Formula  Case  Method  Remark  Result
freestanding (111)-oriented film of cubic ZrO2 (P-43m, 5 cation layers thick)  adsorbate density 2 H2O/45 Å² on each face  r²SCAN+rVV10  not checked against measurements; the film left that phase as it relaxed, and what it became depends on the search; sensitive to the arrangement of H; the k-mesh can miss a band edge  ionisation energy on the higher-vacuum-level side 6.82 eV; ionisation potential referenced to the lower of the two faces' vacuum levels 6.59 eV; depth of the conduction band minimum below the higher of the two surface vacuum levels 2.22 eV; electron affinity E_ea of the termination with the lower vacuum energy 1.99 eV; computed bandgap (counting any surface states) 4.6 eV
unsupported 8-cation-layer (011) slab cleaved from ferroelectric o-HfO2 (Pca21)  c as polar axis, both surfaces N-substituted, each with 1 × 2 N replacing 1 × 3 O per 37 Å²  one-shot HSE06 on r²SCAN+rVV10 orbitals and geometries  not checked against measurements; the k-mesh can miss a band edge  ionization potential E_vac − E_VBM at the positively polarized surface 4.90 eV; ionization potential (IP) of the negative polar face 6.06 eV; χ (P⁺ surface) 1.59 eV; electron affinity (negative polarization face) 2.75 eV; computed bandgap (counting any surface states) 3.3 eV